Computed values

- α-quartz SiO2(0001) surface with 9.7 geminal silanols/nm², band of the antisymmetric Hf-Cl stretch of Cl bonded to Hf (2 modes per cell) at the reacting site after the step O-H* + HfCl4 → O-HfCl3* + HCl, computational cell 1.4 nm² in area: DFT (PBEsol) (remark: not checked against measurements; the product may have lower forms; less sure, as it couples to atoms that were held) infrared intensity (per cell, field normal to the surface) 19 km/mol